{"formula": "clean Mo(100) surface after uptake of 20.2 F atoms/nm²", "case": "surface unit cell of 0.79 nm²", "xc": "RPBE//r2SCAN+rVV10", "remark": "a rebuilt layer, which a real surface needn't reach; r2SCAN+rVV10 missed its lab check on level shifts; r2SCAN+rVV10's magnetism here may be an artefact", "work function Φ [eV]": 6.05, "work function shift with respect to the unmodified surface [eV]": 2.14}